Computed values

Crystal & System & Theory & Remark & Calculated band gap (counting any defect levels) [eV] \\
\hline
Ca-doped zinc-blende ZnO (41.7% of cations replaced) & zero stress, one Zn$_{28}$Ca$_{20}$O$_{48}$ special quasirandom structure (SQS) & HSE06 on r²SCAN+rVV10 geometries & this method missed its lab check & 3.49 \\